DFT results

crystal & symmetry & case & theory & remark & result \\
\hline
rock-salt AlN co-doped with 8.33 at.% Ca and 8.33 at.% Ti (cation basis) & - & stress-free, one quasi-random Al40Ca4Ti4N48 cell & r2SCAN+rVV10 & - & unit-cell volume per cation site 17.67 Å^3 \\
anatase TiO$_{2}$ & - & interstitial N atom & r2SCAN & the spin is unsure; a lower state may be missing; this charge state isn't settled & N local moment for q = +2 (PAW sphere) 0.52 Bohr magnetons \\
Si(111):H with one H per top Si & - & etch step (*Si)SiH2F → *SiH + SiHF(g) (SiHF leaving), 1.15 nm² cell & RPBE//r2SCAN+rVV10 & r2SCAN+rVV10 missed its lab check on barriers; the products lie above the transition state; the saddle covers only part of the step; the saddle may be that of another motion & energy barrier 1.88 eV; overall barrier height with desorption, max(E$_{j}$ − E$_{i}$) for state j after state i 1.92 eV \\
a-In–Ga–Zn–O with cation ratio In:Ga:Zn = 10:1:1 & - & O atom (bonded to 3 In and 1 Ga; 3.48 Å from the defect) at an O vacancy (charge 0; the missing O was bonded to 3 In; nearest metals In at 1.9 Å, In at 2.0 Å, In at 2.3 Å, In at 3.5 Å and In at 3.8 Å) & r2SCAN & not checked against measurements; a learned potential made the glass; it may ionize in a larger cell; with the core hole its sign may differ & O 1s BE shift (initial state only) vs. mean O BE of the defect-free film 0.25 eV; initial-state ΔBE(O 1s) vs. the same atom without the defect -0.18 eV \\
the gas-phase reaction AlH2Br → AlH + HBr & - & - & CCSD(T)//PBE0-D3(BJ) & not checked against measurements & enthalpy of activation, ΔH‡, at T = 298 K for one step 281.7 kJ/mol \\
the gas-phase reaction SnEt4 + NH3 → SnEt3(NH2) + C2H6 & - & - & ωB97M-V//PBE0-D3(BJ) & not checked against measurements; the barrier from the reactants' complex may be much higher & ΔH^‡ at 298 K for one step, referenced to isolated reactants 170.8 kJ/mol; G$_{TS}$ − ΣG(separated reactants) at 298 K and 1 bar, one step 214 kJ/mol; G$_{TS}$ − ΣG(separated reactants) at 500 K and 1 bar, one step 243 kJ/mol; G$_{TS}$ − ΣG(separated reactants) at 700 K and 1 bar, one step 271 kJ/mol \\
an isolated pair of neutral F and Rh atoms & - & lowest electronic state found, relative to the separate atoms & scalar-relativistic MP2 & not checked against measurements & interaction energy at a separation of 0.3 Å 3085.3 eV; interaction energy at a separation of 0.35 Å 2105.3 eV; interaction energy at a separation of 0.4 Å 1498.1 eV; interaction energy at a separation of 0.45 Å 1095.3 eV; interaction energy at a separation of 0.5 Å 803.8 eV; interaction energy at a separation of 0.6 Å 430.8 eV \\
zinc-blende Si$_{0.5}$Ge$_{0.5}$ & F$\bar{4}$3m & vacancy–B defect pair (V$_\text{Si}$–B$_\text{Ge}$), an ordered alloy, charge 0, spin 1/2, about Cs symmetry, nucleus: Ge with 3 Si at 2.39 to 2.40 Å, with the most spin & HSE06 & the isotropic part lacks core polarization & ⁷³Ge Fermi contact hyperfine interaction -155 MHz; ⁷³Ge dipolar hyperfine constant T (A∥ = a$_{iso}$ + 2T) -21.2 MHz \\